YPd2Ga (Pnma); r2SCAN; mean Bader basin volume (Y) 15.3 Å³; mean Bader basin volume (Pd) 21.4 Å³; mean Bader basin volume (Ga) 14.7 Å³
CrFe14Ge (Cmmm); r2SCAN; mean Bader basin volume (Cr) 11.0 Å³; mean Bader basin volume (Fe) 11.8 Å³; mean Bader basin volume (Ge) 14.8 Å³
monoclinic La-Ni-Ag compound La4Ni2Ag5 (P2/m); r2SCAN; mean Bader basin volume (La) 23.2 Å³; mean Bader basin volume (Ni) 18.6 Å³; mean Bader basin volume (Ag) 26.5 Å³
orthorhombic Yb-Tl compound Yb2Tl (Pnma); r2SCAN; mean Bader basin volume (Yb) 21.3 Å³; mean Bader basin volume (Tl) 45.6 Å³